First-principles data

Calculations on monoclinic AgBO2 (space group C2/c) with HSE06+D3 yield a lattice constant a of 6.190 Å, a lattice constant b of 8.387 Å, a lattice constant c of 4.028 Å, a density of 5.095 g/cm³, a mean distance to the nearest neighbour of 1.646 Å and a β of the conventional cell of 110.0 °.
With MACE-MPA-0 (machine-learned potential), we obtain for L12 Pd3Cr (remark: not the ground state) a volume of 15.1 Å³ per atom.
Calculations on monoclinic RuLu2LiO6 (space group P2_1/c) with HISS yield a largest spin moment on one atom of 1.925 μB.
Calculations on orthorhombic AlYO3 (space group Pnma) (-1.2% uniaxial strain along [100]) with r2SCAN yield an energy relative to the unstrained cell of 1.151 meV/atom and a uniaxial stress, positive in tension of -3.031 GPa.
Calculations on cubic Cs3SO4F (space group P-43m) with PBEsol+D4 yield a static dielectric constant of 7.1.
Calculations on Ca2AuO2Br (space group R-3m) (-4.5% biaxial strain in the (0001) plane, other dimensions held) with r2SCAN yield a lowest optical phonon at the zone centre (negative if imaginary) of 80.12 cm⁻¹, a mean electronic relative permittivity of 4.319, a long-wavelength refractive index (mean over directions) of 2.078 and a birefringence (extraordinary less ordinary index) of -0.092.
Calculations on orthorhombic Pb3Si (space group Pmma) with PBEsol yield a theoretical band gap of 0.00 eV.
Calculations on tetragonal InPd5Sb (space group P4/mmm) with PBEsol yield an elastic constant C33 of 202.1 GPa, an elastic constant C44 of 79.90 GPa, a Poisson's ratio (Hill average) of 0.348, a longitudinal speed of sound in a polycrystal of 4.634 km/s, a transverse speed of sound in a polycrystal of 2.239 km/s and an elastic Debye temperature of 291.9 K.
With AM05, we obtain for Ti2Ag (space group I4/mmm) a lowest optical phonon at the zone centre (negative if imaginary) of 132.3 cm⁻¹.
With r2SCAN, we obtain for AgInZrTe3 (space group P21/m) a mean distance from Te to its 3 nearest neighbours of 2.903 Å.
With r2SCAN, we obtain for orthorhombic ZnBa2Ge (space group Amm2) (on the lattice of Ba2SnGe) a mean distance to the nearest neighbour of 3.087 Å and a mean distance from the Zn site to its 2 nearest neighbours of 2.626 Å.
Calculations on CaNiN (space group P42/mmc) with LDA yield a formation energy of -0.95 eV per atom.
Calculations on trigonal Ga4Sb3As (space group P3m1) with r2SCAN yield a density of 5.465 g/cm³, a mean distance to the nearest neighbour of 2.578 Å, a lattice constant a of 4.245 Å, a lattice constant c of 14.00 Å and a mean distance from the Sb site to its 4 nearest neighbours of 2.632 Å.
With HSE06, we obtain for tetragonal SnCu2Au2 (space group I4mm) (remark: without LO-TO splitting) a highest zone-center phonon of 152 cm⁻¹.
With PET-MAD-S 1.6 (machine-learned potential), we obtain for anatase TiO2 (space group I4_1/amd) a mean lattice thermal conductivity at 300 K of 8.838 W/(m K) and a mean lattice thermal conductivity at 300 K with a single isotope of each element of 8.863 W/(m K). Experimentally, TiO2 (anatase, I41/amd) has a thermal conductivity of 5.7 W/(m K) (300 nm polycrystalline sputtered film, through-thickness, electrical conductivity below 3 S/m, pulsed light heating thermoreflectance).
With MACE-MPA-0 (machine-learned potential), we obtain for tetragonal Au3Co (space group P4/mmm) (remark: not the ground state) a lowest optical phonon at the zone centre (negative if imaginary) of 56.36 cm⁻¹.